{"compound": "sapphire (Al2O3)", "system": "O self-interstitial neighboring Cl at the O position, charge -1, atom: Al with 5 O at 1.79 to 2.04 Å and 1 Cl at 2.16 Å, 2.2 Å from the defect", "method": "PBEsol ΔSCF on r2SCAN geometries", "remark": "such values missed their lab check, which had only other elements", "Al 2p core-level shift relative to the perfect crystal [eV]": -0.48}
{"compound": "wurtzite AlN", "system": "Sc at the Al position, charge 0, atom: Al with 4 N at 1.89 to 1.93 Å, 4.9 Å from the defect", "method": "r2SCAN ΔSCF", "remark": "such values missed their lab check, which had only other elements", "Al 2p core-level shift relative to the perfect crystal [eV]": 0.15, "initial-state Al 2p binding-energy shift with respect to the pristine crystal [eV]": 0.17, "final-state contribution to the Al 2p core-level shift relative to the perfect crystal [eV]": -0.02}
{"compound": "Al2O3/Al0.25Ga0.75N(0001) interface", "system": "Al atom (bonded to 5 O at 1.81 to 1.97 Å; 2.1 Å from the defect's centre; 1.8 Å into the amorphous Al2O3 from the interface at the Ga face (0001) of Al0.25Ga0.75N) at an O vacancy (charge 0; 0.8 Å into the amorphous Al2O3 from the interface at the Ga face (0001) of Al0.25Ga0.75N) in a stack", "method": "HSE06 ΔSCF", "remark": "atoms' shifts narrowly missed their lab check; one small model of the interface; the glass has partly ordered; the frozen core made Al's shifts 12% off in test molecules", "Al 2p CLS vs. the same atom with the defect absent [eV]": 0.30}
{"compound": "bilayer of a-Al2O3 on top of a-SiO2", "system": "Al atom (bonded to 4 O at 1.68 to 1.89 Å; 1.9 Å from the defect's centre; 0.9 Å into the amorphous Al2O3 from the interface) at an O vacancy (charge +2; 1.2 Å into the amorphous Al2O3 from the interface) in a stack", "method": "HSE06 ΔSCF", "remark": "atoms' shifts narrowly missed their lab check; one small model of the interface; includes a wider rearrangement of the stack; the frozen core made Al's shifts 12% off in test molecules", "Al 2p CLS vs. the same atom with the defect absent [eV]": 2.01}
{"compound": "rhombohedral LaAlO3", "system": "N at the O position, charge -1, atom: Al with 1 N at 1.90 Å and 5 O at 1.92 to 1.93 Å, 1.9 Å from the defect", "method": "r2SCAN ΔSCF", "remark": "such values missed their lab check, which had only other elements", "Al 2p core-level shift relative to the perfect crystal [eV]": -0.56, "initial-state Al 2p binding-energy shift with respect to the pristine crystal [eV]": -0.45, "final-state contribution to the Al 2p core-level shift relative to the perfect crystal [eV]": -0.11}
{"compound": "bilayer of a-Al2O3 on top of a-InGaZnO4", "system": "Al atom (bonded to 3 O at 1.75 to 1.79 Å and 1 N at 1.85 Å; bonded to the added N; 3.7 Å into the amorphous Al2O3 from the interface) at an O vacancy with added N (charge -1; 2.6 Å into the amorphous Al2O3 from the interface) in a stack", "method": "PBEsol ΔSCF on HSE06 geometries", "remark": "atoms' shifts narrowly missed their lab check; one small model of the interface; includes a wider rearrangement of the stack; the frozen core made Al's shifts 12% off in test molecules", "Al 2p binding energy shift relative to the average inside the defect-free amorphous Al2O3 [eV]": -0.68, "initial-state part of ΔE_B(Al 2p) w.r.t. the mean E_B of interior sites in amorphous Al2O3 with the defect absent [eV]": -0.60, "final-state relaxation component of the aluminum 2p photoemission shift from the average line inside the amorphous Al2O3 before the defect is introduced [eV]": -0.08}
{"compound": "pseudomorphic Al0.25Ga0.75N/GaN(0001)", "system": "Al atom (bonded to 4 N at 1.90 to 1.91 Å; 3.4 Å from the defect's centre; 1.0 Å into the Al0.25Ga0.75N from the interface at the N face (000-1) of GaN) at interstitial H (charge +1; 0.2 Å into the GaN from the interface at the N face (000-1) of GaN) in a stack", "method": "HSE06 ΔSCF", "remark": "atoms' shifts narrowly missed their lab check; one small model of the interface; the alloy is an ordered stand-in; the frozen core made Al's shifts 12% off in test molecules", "Al 2p binding energy minus its average over interior sites of the Al0.25Ga0.75N without the defect [eV]": 0.37}
{"compound": "bilayer of a-Al2O3 on top of a-InGaZn4O7", "system": "Al atom (bonded to 3 O at 1.72 to 1.77 Å and 1 F at 1.84 Å; bonded to the added F; 0.4 Å into the amorphous InGaZn4O7 from the interface) at an O vacancy with added 2 F (charge 0; 0.9 Å into the amorphous Al2O3 from the interface) in a stack", "method": "HSE06 ΔSCF", "remark": "atoms' shifts narrowly missed their lab check; one small model of the interface; the frozen core made Al's shifts 12% off in test molecules; includes this model's interface dipole", "Al 2p binding energy shift relative to the average inside the defect-free amorphous Al2O3 [eV]": 0.67}
{"compound": "bilayer of a-Al2O3 on top of a-Si3N4", "system": "Al atom (bonded to 3 O at 1.74 to 1.80 Å and 1 N at 1.88 Å; 1.4 Å into the amorphous Al2O3 from the interface) in a stack", "method": "PBEsol ΔSCF on HSE06 geometries", "remark": "atoms' shifts narrowly missed their lab check; one small model of the interface; the frozen core made Al's shifts 12% off in test molecules", "Al 2p CLS vs. mean BE inside a-Al2O3 [eV]": 0.12, "Al 2p binding-energy shift in the initial-state approximation, referenced to the mean line inside the amorphous Al2O3 layer [eV]": 0.32, "final-state term of ΔE_B(Al 2p) relative to the mean line inside the a-Al2O3 [eV]": -0.20}
{"compound": "bilayer of a-HfO2 on top of a-Al2O3", "system": "Al atom (bonded to 5 O at 1.83 to 1.96 Å; 1.6 Å from the defect's centre; 0.1 Å into the amorphous HfO2 from the interface) at an O vacancy (charge +2; 1.7 Å into the amorphous HfO2 from the interface) in a stack", "method": "HSE06 ΔSCF", "remark": "atoms' shifts narrowly missed their lab check; one small model of the interface; includes a wider rearrangement of the stack; the frozen core made Al's shifts 12% off in test molecules", "Al 2p CLS vs. the same atom with the defect absent [eV]": 0.32}
{"compound": "Al2O3/In0.5Ga0.5As(110) interface", "system": "Al atom (bonded to 5 O at 1.78 to 1.95 Å; 5.3 Å into the amorphous Al2O3 from the interface) in a stack", "method": "PBEsol ΔSCF on HSE06 geometries", "remark": "atoms' shifts narrowly missed their lab check; one small model of the interface; the alloy is an ordered stand-in; the frozen core made Al's shifts 12% off in test molecules", "Al 2p CLS vs. mean BE inside a-Al2O3 [eV]": 0.13, "Al 2p binding-energy shift in the initial-state approximation, referenced to the mean line inside the amorphous Al2O3 layer [eV]": 0.14, "final-state term of ΔE_B(Al 2p) relative to the mean line inside the a-Al2O3 [eV]": -0.01}
{"compound": "InGaZnO4", "space_group": "P2/m", "system": "Al on Zn's site, Ga and Zn ordered in rows, charge +1, atom: Al with 5 O at 1.79 to 2.24 Å, part of the defect", "method": "PBEsol ΔSCF on r2SCAN geometries", "remark": "such values missed their lab check, which had only other elements", "Al 2p binding energy minus that of aluminum substituting for gallium in charge state 0 [eV]": 0.56}
{"compound": "Si3N4 on polar Al0.25Ga0.75N surfaces", "system": "Al atom (bonded to 3 N at 1.84 Å; 0.0 Å from the defect's centre; 1.2 Å into the Al0.25Ga0.75N from the interface at the metal face (0001) of Al0.25Ga0.75N) at an Al dangling bond (backed by three N) (charge +1; 1.2 Å into the Al0.25Ga0.75N from the interface at the metal face (0001) of Al0.25Ga0.75N) in a stack", "method": "PBEsol ΔSCF on HSE06 geometries", "remark": "atoms' shifts narrowly missed their lab check; one small model of the interface; the frozen core made Al's shifts 12% off in test molecules", "Al 2p CLS vs. the same atom with the defect absent [eV]": 1.45, "contribution of initial-state effects to the aluminum 2p XPS shift compared with the same atom without the defect [eV]": 1.44, "contribution of final-state screening to the aluminum 2p XPS shift compared with the same atom without the defect [eV]": 0.01}
{"compound": "amorphous Al2O3 on amorphous InGa3Zn2O8", "system": "Al atom (bonded to 6 O at 1.86 to 2.07 Å; 4.0 Å into the amorphous Al2O3 from the interface) in a stack", "method": "PBEsol ΔSCF on HSE06 geometries", "remark": "atoms' shifts narrowly missed their lab check; one small model of the interface; the frozen core made Al's shifts 12% off in test molecules", "Al 2p CLS vs. mean BE inside a-Al2O3 [eV]": 0.05, "Al 2p binding-energy shift in the initial-state approximation, referenced to the mean line inside the amorphous Al2O3 layer [eV]": 0.11, "final-state term of ΔE_B(Al 2p) relative to the mean line inside the a-Al2O3 [eV]": -0.06}
{"compound": "ordered Hf0.5Zr0.5O2", "space_group": "Pc, No. 7", "system": "vacant O site neighboring Al at the Hf position, polar orthorhombic phase, Hf and Zr in alternate (001) planes, charge +1, on the O site with 2 Hf at 2.04 to 2.13 Å and 1 Zr at 2.17 Å, atom: Al with 5 O at 1.83 to 1.93 Å, part of the defect", "method": "HSE06 ΔSCF on r2SCAN geometries", "remark": "such values missed their lab check, which had only other elements", "Al 2p binding energy minus that of aluminum substituting for hafnium in charge state -1 [eV]": 0.17}
{"compound": "Al2O3 on GaN(0001)", "system": "Al atom (bonded to 6 O at 1.86 to 1.99 Å; 1.7 Å into the amorphous Al2O3 from the interface at the Ga face (0001) of GaN) in a stack", "method": "r2SCAN ΔSCF on HSE06 geometries", "remark": "atoms' shifts narrowly missed their lab check; one small model of the interface; the glass has partly ordered; the frozen core made Al's shifts 12% off in test molecules", "Al 2p CLS vs. mean BE inside a-Al2O3 [eV]": -0.53}